First-principles data

crystal & symmetry & functional & mean atomic spin moment of cobalt including its induced spin density [μB] \\
\hline
monoclinic Br$_{4}$CoLiRb & P2$_{1}$/m & r²SCAN+U+rVV10 & 3 \\